Simulation summary

We ran DFT-r2SCAN on the (012) surface plane of Hf2Sn (No. 62) and found that its work function φ is 4.06 eV.
We ran r2SCAN+rVV10 on the (100) surface plane of super-Cmcm InSb and found that its work function φ is 4.27 eV. As measured, InSb (zinc blende, F-43m) has a work function of 4.77 eV.